Simulation summary

At the r²SCAN level, ordered In1.5Al0.5O3 (R3, #146) (-3.6% biaxial strain in the (0001) plane) shows an E(ε) − E(0) of 39.21 meV atom⁻¹ and an average in-plane stress (tensile positive) of -15.56 GPa.
According to SevenNet-l3i5+D3(BJ) (machine-learned potential), BaSrZrSnO6 (F-43m, #216) (-1.2% biaxial strain in the (001) plane) has an E(ε) − E(0) of 4.440 meV atom⁻¹ and an average in-plane stress (tensile positive) of -4.212 GPa.
According to GFN1-xTB (tight binding), BN (P-6m2) (+3% uniaxial strain along [11-20]) has an E(ε) − E(0) of 18.97 meV atom⁻¹ and a longitudinal stress in uniaxial tension (+) or compression (−) of 21.52 GPa.
According to SevenNet-l3i5 (machine-learned potential), Au4Li (R-3m) (-1.5% biaxial strain in the (0001) plane) has an E(ε) − E(0) of 5.439 meV atom⁻¹ and an average in-plane stress (tensile positive) of -3.670 GPa.
At the LDA level, RuGe (Pm-3m, #221) (-1.2% uniaxial strain along [001]) shows an E(ε) − E(0) of 2.448 meV atom⁻¹ and a longitudinal stress in uniaxial tension (+) or compression (−) of -4.900 GPa.
At the PET-OMat-S+D3(BJ) (machine-learned potential) level, trigonal Se (-0.8% biaxial strain in the (10-10) plane) shows an E(ε) − E(0) of 0.378 meV atom⁻¹ and an average in-plane stress (tensile positive) of -0.336 GPa.
At the MACE-MPA-0 (machine-learned potential) level, ordered In0.5GaAl0.5O3 (Cm, #8) (-2% uniaxial strain along [001]) shows an E(ε) − E(0) of 3.041 meV atom⁻¹ and a longitudinal stress in uniaxial tension (+) or compression (−) of -4.255 GPa.
According to PBEsol, Ge9SnSi2 (Cm, #8) (+4.5% uniaxial strain along [010]) has an E(ε) − E(0) of 16.32 meV atom⁻¹ and a longitudinal stress in uniaxial tension (+) or compression (−) of 4.735 GPa.